First-principles data

Y2Pd9Te (P4/mmm), Fe substituting for Pd (site 2 of 4), 1 in 36
functional: r2SCAN
substitutional energy: 1.58 eV

scheelite-type CaMoO4, Pd_{Ca} center, 1-in-4 replacement
functional: r2SCAN+rVV10
substitutional energy: 8.40 eV

titanium nickel silicide (TiNi2Si3) (I4/mmm, no. 139), Cu_{Ni} center (5-fold site), 1-in-16 replacement
functional: r2SCAN+rVV10
remark: doubtful: it includes the strain energy of another functional's geometry
substitutional energy: 1.54 eV

GaAl5As4Sb2 (P2), Be substituting for Al (site 1 of 3), 1 in 10
functional: r2SCAN
substitutional energy: 1.30 eV

melilite-type Sr2ZnSi2O7, Sb_{Zn} center, 1-in-4 replacement
functional: HSE06
remark: doubtful: two programs disagree under PBEsol
substitutional energy: 4.54 eV

Ag2HgSiSSe3 (Cm, no. 8), Te_{S} center, 1-in-4 replacement
functional: HSE06
substitutional energy: 0.60 eV

La2Ru2GeSi (P4mm), Al substituting for Si, 1 in 4
functional: r2SCAN
substitutional energy: 0.94 eV

magnesium cadmium mercury telluride (Mg2CdHgTe4) (I-4, no. 82), Sb_{Te} center, 1-in-16 replacement
functional: PBEsol
substitutional energy: 1.73 eV

titanium molybdenum germanide (TiMo2Ge6) (C222, no. 21), Si_{Ge} center (next to 5 Ge, 2 Mo and 3 Ti), 1-in-24 replacement
functional: r2SCAN
substitutional energy: -0.33 eV

hexagonal-diamond Ge (P63/mmc), Ni substituting for Ge, 1 in 48
functional: PBEsol
remark: doubtful
substitutional energy: 0.92 eV

Sn4S6SeTe (P3m1, no. 156), Sb_{Sn} center (site 4 of 4), 1-in-16 replacement
functional: OFR2
remark: doubtful: it includes the strain energy of another functional's geometry
substitutional energy: 1.00 eV

Ga6P2As3Sb (Pmm2, no. 25), Mg_{Ga} center (site 1 of 4), 1-in-12 replacement
functional: PBEsol
remark: doubtful
substitutional energy: 0.33 eV

Pb3SnSe2Te2 (P4mm), In substituting for Sn, 1 in 4
functional: PET-OMAD-S (machine-learned potential)
remark: doubtful: it includes the strain energy of another functional's geometry
substitutional energy: 0.04 eV

defect chalcopyrite HgAl2S4, Cd_{Al} center (site 1 of 2), 1-in-10 replacement
functional: r2SCAN
substitutional energy: 3.15 eV

titanium tantalum niobium carbide (Ti2TaNbC4) (P4mm, no. 99), Sc_{Ti} center (site 1 of 2), 1-in-8 replacement
functional: PBEsol
substitutional energy: 0.56 eV

alpha-TiCr2, vanadium at the Ti position, 1-in-8 replacement
functional: HSE06
substitutional energy: 0.25 eV

strontium silver silicide (SrAgSi) (P63/mmc, no. 194), Ca_{Sr} center, 1-in-8 replacement
functional: PBEsol
substitutional energy: 0.08 eV

Sc-Co-Ga compound Sc3Co2Ga (P4/mmm, no. 123), Ni_{Co} center, 1-in-8 replacement
functional: MACE-MPA-0 (machine-learned potential)
substitutional energy: -0.27 eV

GeAs2Te4 (R-3m, no. 166), S_{Ge} center, 1-in-4 replacement
functional: optB88-vdW
substitutional energy: 0.73 eV

Mg-Zr-In compound MgZr2In (P4/mmm, no. 123), Sn_{In} center, 1-in-8 replacement
functional: MACE-MPA-0 (machine-learned potential)
substitutional energy: -0.42 eV

Ti4Ni4Ge3Si5 (Pm, no. 6), Co_{Ni} center (site 1 of 4), 1-in-8 replacement
functional: r2SCAN
substitutional energy: 0.27 eV

ordered In0.8Al0.2As (I-4, no. 82), Ga_{In} center, 1-in-16 replacement
functional: HSE06
substitutional energy: -0.11 eV

Zn7S4Se3 (R3, no. 146), As_{Se} center, 1-in-6 replacement
functional: HSE06
substitutional energy: 2.78 eV

Pd9Ag2Sn (P4/mmm), In substituting for Sn, 1 in 4
functional: HSE06
substitutional energy: 0.20 eV

InGa4As3Sb2 (R3m, no. 160), Ge_{Ga} center (next to 3 As and 1 Sb), 1-in-12 replacement
functional: r2SCAN
substitutional energy: 1.38 eV

211 MAX phase Nb2AlC, Cd_{Al} center, 1-in-8 replacement
functional: PET-OMAD-S (machine-learned potential)
substitutional energy: 1.05 eV

ThTa2O7 (C2/m), F substituting for O (site 1 of 7), 1 in 28
functional: BEEF-vdW
remark: doubtful: it includes the strain energy of another functional's geometry
substitutional energy: 0.73 eV

BaSrAg2Te2F2 (P4mm), Pb substituting for Sr, 1 in 4
functional: optB88-vdW
substitutional energy: 3.76 eV

PtPd2Te4Se2 (Cm, no. 8), Cl_{Se} center (next to 3 Pd), 1-in-6 replacement
functional: LAK
remark: doubtful: it includes the strain energy of another functional's geometry
substitutional energy: -0.98 eV

SiBi4Te7 (P-3m1, no. 164), Sb_{Bi} center (site 1 of 2), 1-in-16 replacement
functional: PET-MAD-S 1.6 (machine-learned potential)
remark: doubtful: it includes the strain energy of another functional's geometry
substitutional energy: 0.28 eV

kesterite-type Cu2ZnGeS4, Pb_{Cu} center (site 1 of 2), 1-in-8 replacement
functional: WC
remark: doubtful: it includes the strain energy of another functional's geometry
substitutional energy: 2.12 eV

wurtzite BP (P63mc, no. 186), Li_{B} center, 1-in-24 replacement
functional: MACE-MPA-0 (machine-learned potential)
substitutional energy: 1.78 eV